DFT results

## amorphous InGaZnO4 of low density (5.24 g/cm³), O atom (bonded to 2 Ga and 1 Zn; 3.43 Å from the defect) at an O vacancy (charge +2; the missing O was bonded to 2 Ga and 1 Zn; nearest metals Ga at 2.3 Å, Ga at 2.8 Å, Zn at 3.4 Å and In at 4.0 Å)
LAK on r2SCAN geometries results
remark: such values missed their lab check; a learned potential made the glass
¹⁷O QCC (C_Q): 3.64 MHz